Calculated properties

Q: What does r²SCAN give for Bi₂Sr₃O (space group No. 55)?
A: The G-modulus is 21 GPa and the modulus of elasticity in tension is 52 GPa.

Task: estimate the r²SCAN result for SrSn3Se4 (space group R-3m).
Answer: G-modulus 30 GPa and modulus of elasticity in tension 74 GPa

Q: What does r²SCAN give for CuYBaTe₃ (space group No. 63)?
A: The G-modulus is 18 GPa and the modulus of elasticity in tension is 48 GPa.

Q: What does r2SCAN+U give for Ca2CoNbO6 (space group P21/c)?
A: The G-modulus is 107 GPa and the modulus of elasticity in tension is 271 GPa.

Q: What does r²SCAN give for Rh₃ZrB (space group No. 221)?
A: The G-modulus is 106 GPa and the modulus of elasticity in tension is 276 GPa.

Q: What does r²SCAN give for Sn₃PbO₅ (space group No. 4)?
A: The G-modulus is 25 GPa and the modulus of elasticity in tension is 63 GPa.

Task: estimate the r²SCAN result for Zn₆TaZr (space group No. 123).
Answer: G-modulus 63 GPa and modulus of elasticity in tension 162 GPa

Task: estimate the PBEsol result for InPd₅As (space group No. 123).
Answer: G-modulus 64 GPa and modulus of elasticity in tension 171 GPa

Task: estimate the PBEsol result for BiLa (space group No. 225).
Answer: G-modulus 28 GPa and modulus of elasticity in tension 72 GPa

Q: What does r²SCAN give for Y3InN2 (space group P63/mmc)?
A: The G-modulus is 70 GPa and the modulus of elasticity in tension is 173 GPa.

Q: What does r²SCAN give for Ta27S50 (space group P1)?
A: The G-modulus is 46 GPa and the modulus of elasticity in tension is 112 GPa.

Task: estimate the r²SCAN result for defect chalcopyrite Ga₂MgSe₄.
Answer: G-modulus 21 GPa and modulus of elasticity in tension 53 GPa

Q: What does r2SCAN+U give for TiV2O6 (space group Cm)?
A: The G-modulus is 79 GPa and the modulus of elasticity in tension is 202 GPa.

Task: estimate the r2SCAN+U result for V₆O₁₁ (space group No. 2).
Answer: G-modulus 97 GPa and modulus of elasticity in tension 251 GPa

Task: estimate the r2SCAN+D4 result for ordered Ta₀.₅Nb₀.₅Te₂ (space group No. 1).
Answer: G-modulus 24 GPa and modulus of elasticity in tension 59 GPa

Task: estimate the r²SCAN result for MoScGe (space group No. 62).
Answer: G-modulus 85 GPa and modulus of elasticity in tension 213 GPa

Q: What does r2SCAN+rVV10 give for TiZn₃Hg₈Te₁₂ (space group No. 1)?
A: The G-modulus is 15 GPa and the modulus of elasticity in tension is 40 GPa.

Task: estimate the r²SCAN result for GaFeNiO₄ (space group No. 91).
Answer: G-modulus 81 GPa and modulus of elasticity in tension 214 GPa

Q: What does r2SCAN+rVV10 give for Hf₄ON (space group No. 14)?
A: The G-modulus is 120 GPa and the modulus of elasticity in tension is 299 GPa.

Task: estimate the r2SCAN+rVV10 result for In7AlSb8 (space group F-43m).
Answer: G-modulus 23 GPa and modulus of elasticity in tension 60 GPa

Q: What does r²SCAN give for ordered In₀.₅Ga₀.₅O (space group No. 166)?
A: The G-modulus is 83 GPa and the modulus of elasticity in tension is 211 GPa.

Task: estimate the r2SCAN+rVV10 result for Li2Tl2SnTe4 (space group Fmm2).
Answer: G-modulus 14 GPa and modulus of elasticity in tension 35 GPa

Task: estimate the r2SCAN+rVV10 result for AgZn2O(BO3) (space group P21/c).
Answer: G-modulus 24 GPa and modulus of elasticity in tension 66 GPa

Task: estimate the r2SCAN+U result for ordered inverse spinel TiMn₂O₄.
Answer: G-modulus 55 GPa and modulus of elasticity in tension 147 GPa

Task: estimate the r²SCAN result for TiThSi₃ (space group No. 194).
Answer: G-modulus 83 GPa and modulus of elasticity in tension 204 GPa

Task: estimate the r²SCAN result for MoP₂ (space group No. 36).
Answer: G-modulus 135 GPa and modulus of elasticity in tension 325 GPa

Q: What does r²SCAN give for NaEuHg6 (space group P-6m2)?
A: The G-modulus is 10 GPa and the modulus of elasticity in tension is 27 GPa.

Task: estimate the r²SCAN result for CrBi₇Si₈O₂₈ (space group No. 1).
Answer: G-modulus 43 GPa and modulus of elasticity in tension 111 GPa

Q: What does r²SCAN give for Os₂Ti₃ (space group No. 123)?
A: The G-modulus is 114 GPa and the modulus of elasticity in tension is 289 GPa.

Q: What does r2SCAN+rVV10 give for Sn₃Cu₂Pr₂ (space group No. 63)?
A: The G-modulus is 51 GPa and the modulus of elasticity in tension is 127 GPa.

Task: estimate the r2SCAN+rVV10 result for Suzuki-type MgLi₆Br₈.
Answer: G-modulus 18 GPa and modulus of elasticity in tension 44 GPa

Q: What does r²SCAN give for Ni₃Sc (space group No. 221)?
A: The G-modulus is 81 GPa and the modulus of elasticity in tension is 209 GPa.